Simulation summary

## Mg3PbO4 (I4mm)
rev-vdW-DF2 results
D_calc: 4.150 g/cm^3
average nearest-neighbor distance: 2.036 Å
unit-cell parameter a: 5.642 Å
lattice parameter c: 8.651 Å
mean interatomic distance between lead and its 4 nearest neighbouring atoms: 2.330 Å
mean interatomic distance between magnesium and its 4 nearest neighbouring atoms: 2.004 Å

## cubic Co8FeSe8 (Fm-3m, No. 225)
DFT (PBEsol) results
D_calc: 7.413 g/cm^3
average nearest-neighbor distance: 2.258 Å
unit-cell parameter a: 10.13 Å
mean interatomic distance between selenium and its 4 nearest neighbouring atoms: 2.273 Å

## YP (I4/mmm)
DFT (PBEsol) results
D_calc: 4.528 g/cm^3
average nearest-neighbor distance: 2.801 Å
mean interatomic distance between phosphorus and its 6 nearest neighbouring atoms: 2.801 Å
lab value: YP (Fm-3m): density 4.32 g/cm³ (X-ray)

## GeSi5P7N (Pm)
DFT (PBE) results
D_calc: 2.478 g/cm^3
average nearest-neighbor distance: 2.120 Å
unit-cell parameter a: 9.739 Å
b-axis length: 3.572 Å
lattice parameter c: 9.831 Å
conventional unit cell angle β: 119.6 °

## rhombohedral CoFe2Ni2Pt3 (R3m, No. 160)
DFT (PBE) results
D_calc: 13.67 g/cm^3
average nearest-neighbor distance: 2.554 Å
unit-cell parameter a: 2.672 Å
lattice parameter c: 51.46 Å
mean interatomic distance between cobalt and its 12 nearest neighbouring atoms: 2.629 Å
mean interatomic distance between platinum and its 12 nearest neighbouring atoms: 2.720 Å

## orthorhombic AgCuIn2Se8Zn4 (Amm2, No. 38)
DFT (PBEsol) results
D_calc: 5.611 g/cm^3
average nearest-neighbor distance: 2.459 Å
unit-cell parameter a: 8.148 Å
b-axis length: 8.140 Å
lattice parameter c: 11.55 Å
mean interatomic distance between copper and its 4 nearest neighbouring atoms: 2.412 Å

## rhombohedral AlGaO3 (R3c, No. 161)
DFT (PBEsol) results
D_calc: 5.272 g/cm^3
average nearest-neighbor distance: 1.885 Å
unit-cell parameter a: 4.890 Å
lattice parameter c: 13.20 Å
mean interatomic distance between gallium and its 6 nearest neighbouring atoms: 2.005 Å

## orthorhombic Co5NiPt2 (Immm, No. 71)
DFT (PBEsol) results
D_calc: 13.08 g/cm^3
average nearest-neighbor distance: 2.539 Å
unit-cell parameter a: 5.079 Å
b-axis length: 5.176 Å
lattice parameter c: 7.179 Å
mean interatomic distance between nickel and its 12 nearest neighbouring atoms: 2.555 Å

## Th3Rh3AlGa2 (Amm2)
DFT (r2SCAN) results
D_calc: 10.61 g/cm^3
average nearest-neighbor distance: 2.783 Å
unit-cell parameter a: 4.121 Å
b-axis length: 12.45 Å
lattice parameter c: 7.147 Å
mean interatomic distance between aluminum and its 6 nearest neighbouring atoms: 2.746 Å

## trigonal Co6Ge2Si4Zr (P3m1, No. 156)
DFT-LDA results
D_calc: 7.635 g/cm^3
average nearest-neighbor distance: 2.343 Å
unit-cell parameter a: 4.860 Å
lattice parameter c: 7.467 Å
mean interatomic distance between germanium and its 6 nearest neighbouring atoms: 2.438 Å
mean interatomic distance between silicon and its 6 nearest neighbouring atoms: 2.369 Å

## orthorhombic OSe3Zn4 (Amm2, No. 38)
DFT (PBE) results
D_calc: 4.999 g/cm^3
average nearest-neighbor distance: 2.261 Å
unit-cell parameter a: 3.872 Å
b-axis length: 9.719 Å
lattice parameter c: 9.080 Å
mean interatomic distance between oxygen and its 4 nearest neighbouring atoms: 2.124 Å

## monoclinic AlF10Fe2Ga (C2/m, No. 12)
DFT (PBE) results
D_calc: 3.708 g/cm^3
average nearest-neighbor distance: 1.868 Å
unit-cell parameter a: 8.457 Å
b-axis length: 6.353 Å
lattice parameter c: 7.383 Å
conventional unit cell angle β: 115.9 °

## tetragonal NiRuSi4 (P4/mmm, No. 123)
DFT (PBE) results
D_calc: 5.276 g/cm^3
average nearest-neighbor distance: 2.376 Å
mean interatomic distance between nickel and its 8 nearest neighbouring atoms: 2.362 Å
mean interatomic distance between ruthenium and its 8 nearest neighbouring atoms: 2.450 Å

## tetragonal ordered Sn0.5Si0.5O2 (I4_1md, No. 109)
DFT (r2SCAN) results
D_calc: 5.847 g/cm^3
average nearest-neighbor distance: 1.808 Å
unit-cell parameter a: 6.371 Å
lattice parameter c: 5.900 Å
mean interatomic distance between tin and its 6 nearest neighbouring atoms: 2.030 Å
mean interatomic distance between silicon and its 6 nearest neighbouring atoms: 1.839 Å

## rhombohedral Cd2Ge3O12SnZn2 (R3, No. 146)
DFT (PBEsol) results
D_calc: 6.646 g/cm^3
average nearest-neighbor distance: 1.955 Å
unit-cell parameter a: 5.162 Å
lattice parameter c: 28.72 Å
mean interatomic distance between tin and its 6 nearest neighbouring atoms: 2.060 Å
mean interatomic distance between germanium and its 6 nearest neighbouring atoms: 1.932 Å

## cubic ordered Sn0.375Si0.125Ge0.5 (P-43m, No. 215)
DFT-LDA results
D_calc: 5.431 g/cm^3
average nearest-neighbor distance: 2.497 Å
unit-cell parameter a: 5.909 Å
mean interatomic distance between silicon and its 4 nearest neighbouring atoms: 2.433 Å
mean interatomic distance between tin and its 4 nearest neighbouring atoms: 2.603 Å

## tetragonal Ca2Pb3SbSn2 (P-4m2, No. 115)
DFT (PBE) results
D_calc: 7.540 g/cm^3
average nearest-neighbor distance: 3.398 Å
unit-cell parameter a: 4.806 Å
lattice parameter c: 10.12 Å
mean interatomic distance between tin and its 12 nearest neighbouring atoms: 3.459 Å
mean interatomic distance between antimony and its 12 nearest neighbouring atoms: 3.467 Å

## orthorhombic AgGa2Ta (Fmmm, No. 69)
DFT (PBE) results
D_calc: 10.42 g/cm^3
average nearest-neighbor distance: 2.862 Å
mean interatomic distance between gallium and its 12 nearest neighbouring atoms: 2.892 Å
mean interatomic distance between silver and its 12 nearest neighbouring atoms: 2.892 Å

## orthorhombic Hf3NSc (Cmcm, No. 63)
DFT (PBEsol) results
D_calc: 11.03 g/cm^3
average nearest-neighbor distance: 2.345 Å
unit-cell parameter a: 3.161 Å
b-axis length: 12.01 Å
lattice parameter c: 9.429 Å
mean interatomic distance between hafnium and its 2 nearest neighbouring atoms: 2.231 Å

## K4Na2MnCl8 (I4/mmm)
DFT (PBEsol) results
D_calc: 2.078 g/cm^3
average nearest-neighbor distance: 2.784 Å
unit-cell parameter a: 8.493 Å
lattice parameter c: 11.99 Å
mean interatomic distance between sodium and its 6 nearest neighbouring atoms: 3.022 Å
mean interatomic distance between potassium and its 6 nearest neighbouring atoms: 3.025 Å

## monoclinic ordered Sn0.125Ge0.125Si0.75 (Cm, No. 8)
DFT (r2SCAN) results
D_calc: 3.398 g/cm^3
average nearest-neighbor distance: 2.388 Å
unit-cell parameter a: 7.924 Å
b-axis length: 7.932 Å
lattice parameter c: 6.849 Å
conventional unit cell angle β: 125.2 °

## orthorhombic Ge2O8SiSn (Pmmm, No. 47)
DFT (PBEsol) results
D_calc: 5.968 g/cm^3
average nearest-neighbor distance: 1.863 Å
unit-cell parameter a: 2.923 Å
b-axis length: 6.271 Å
lattice parameter c: 6.377 Å
mean interatomic distance between silicon and its 6 nearest neighbouring atoms: 1.838 Å

## CuAu-ordered AlGaAs2 (P-4m2)
DFT (PBE) results
D_calc: 4.336 g/cm^3
average nearest-neighbor distance: 2.482 Å
mean interatomic distance between aluminum and its 4 nearest neighbouring atoms: 2.479 Å
mean interatomic distance between gallium and its 4 nearest neighbouring atoms: 2.490 Å